First-principles data

formula, case, theory, remark, result
a-Al₂O₃ slab with 7.2 surface OH per nm², "isopropoxodimethylaluminium adsorbed on a full inhibitor layer of (dimethylamino)trimethylsilane (bound by SiMe3(NMe2) + H* → SiC3H9* + C2H7N; 2.7 per nm²), less one molecule per cell,, 1.11 nm² cell, gas at 10 Pa", transition-state theory on HSE06-D3(BJ)//r²SCAN+rVV10, not checked against measurements; one patch of a glass that a learned potential made; the slab has a lower form; with estimated vibrations, "log10(equilibrium coverage) of the molecularly adsorbed species at 250 °C, as a fraction of sites and with reactions neglected 0.0"
a-Si₃N₄ surface bearing 4.3 NH₂ groups and 4.3 NH groups per nm², "MoO2Cl2 adsorbed on a full inhibitor layer of butylamine (bound by BuNH2 → C4H11N*; 1.7 per nm²), less one molecule per cell,, 1.16 nm² cell, gas at 10 Pa", transition-state theory on rev-vdW-DF2//r²SCAN+rVV10, not checked against measurements; one patch of a glass that a learned potential made; the slab has a lower form; with estimated vibrations, "log10(equilibrium coverage) of the molecularly adsorbed species at 400 °C, as a fraction of sites and with reactions neglected -3.1"
a-SiO₂ slab with 4.1 surface OH per nm², "bis(ethylcyclopentadienyl)ruthenium adsorbed on a full inhibitor layer of tris(dimethylamino)(methyl)silane (bound by SiMe(NMe2)3 + H* → SiC5H15N2* + C2H7N; 1.4 per nm²), less one molecule per cell,, 1.45 nm² cell, gas at 10 Pa", transition-state theory on r²SCAN+rVV10, not checked against measurements; one patch of a glass that a learned potential made; the slab has a lower form; with estimated vibrations, "log10(equilibrium coverage) of the molecularly adsorbed species at 250 °C, as a fraction of sites and with reactions neglected -4.0"
clean (0001) surface of ruthenium, "HfCl4 adsorbed on a full inhibitor layer of benzaldehyde (bound by benzaldehyde → C7H5O* + ½ H2; 2.5 per nm²), 1.57 nm² cell, gas at 10 Pa", transition-state theory on rev-vdW-DF2//r²SCAN+rVV10, "not checked against measurements; the inhibitors move aside, over an unknown barrier; with estimated vibrations", "log10(equilibrium coverage) of the molecularly adsorbed species at 250 °C, as a fraction of sites and with reactions neglected -4.2"
a-HfO₂ slab with 6.7 surface OH per nm², "tetrakis(dimethylamido)hafnium adsorbed on a full inhibitor layer of methoxytrimethylsilane (bound by SiMe3(OMe) + H* → SiC3H9* + CH4O; 2.5 per nm²), 1.19 nm² cell, gas at 10 Pa", transition-state theory on r²SCAN+rVV10, not checked against measurements; one patch of a glass that a learned potential made; with estimated vibrations, "log10(equilibrium coverage) of the molecularly adsorbed species at 250 °C, as a fraction of sites and with reactions neglected -7.5"
clean (111) surface of copper, "tetrakis(tert-butoxo)hafnium adsorbed on a full inhibitor layer of butanethiol (bound by BuSH → C4H9S* + ½ H2; 6.1 per nm²), less one molecule per cell,, 1.48 nm² cell, gas at 10 Pa", transition-state theory on optB88-vdW//r²SCAN+rVV10, not checked against measurements; with estimated vibrations, "log10(equilibrium coverage) of the molecularly adsorbed species at 250 °C, as a fraction of sites and with reactions neglected -6.1"
clean (110) surface of tungsten, "octylphosphonic acid adsorbed, 1.48 nm² cell, gas at 10 Pa", transition-state theory on rev-vdW-DF2//r²SCAN+rVV10, this method missed its lab check on desorption; crowded by its periodic images, "log10(equilibrium coverage) of the molecularly adsorbed species at 250 °C, as a fraction of sites and with reactions neglected 0.0"
a-WO₃ with 4.1 OH/nm² (W native oxide model), "bis(ethylcyclopentadienyl)ruthenium adsorbed on a full inhibitor layer of butylphosphonic acid (bound by BuPO3H2 + OH* → PC4H10O3* + H2O; 1.4 per nm²), less one molecule per cell,, 1.46 nm² cell, gas at 10 Pa", transition-state theory on r²SCAN+rVV10, not checked against measurements; one patch of a glass that a learned potential made; with estimated vibrations, "log10(equilibrium coverage) of the molecularly adsorbed species at 250 °C, as a fraction of sites and with reactions neglected -2.0"
a-TiO₂ slab with 4.1 surface OH per nm², "HfCl4 adsorbed on a full inhibitor layer of (dimethylamino)trimethylsilane (bound by SiMe3(NMe2) + H* → SiC3H9* + C2H7N; 3.4 per nm²), 1.46 nm² cell, gas at 10 Pa", transition-state theory on r²SCAN+rVV10, not checked against measurements; it binds more strongly between the inhibitors; one patch of a glass that a learned potential made; rates may be too high at low temperature; with estimated vibrations, "log10(equilibrium coverage) of the molecularly adsorbed species at 250 °C, as a fraction of sites and with reactions neglected -9.2"
bare TiN(100), "(benzene)(1,3-cyclohexadiene)ruthenium adsorbed on a full inhibitor layer of acetylacetone (enol) (bound by Hacac → C5H7O2* + ½ H2; 3.4 per nm²), less one molecule per cell,, 1.78 nm² cell, gas at 10 Pa", transition-state theory on rev-vdW-DF2//r²SCAN+rVV10, not checked against measurements; its electronic state is in doubt; with estimated vibrations, "log10(equilibrium coverage) of the molecularly adsorbed species at 250 °C, as a fraction of sites and with reactions neglected -9.9"
clean (110) surface of molybdenum, "Mo(CO)6 adsorbed on a full inhibitor layer of butylamine (bound by BuNH2 → C4H10N* + ½ H2; 5.9 per nm²), 1.54 nm² cell, gas at 10 Pa", transition-state theory on r²SCAN+rVV10, not checked against measurements; with estimated vibrations, "log10(equilibrium coverage) of the molecularly adsorbed species at 250 °C, as a fraction of sites and with reactions neglected -9.5"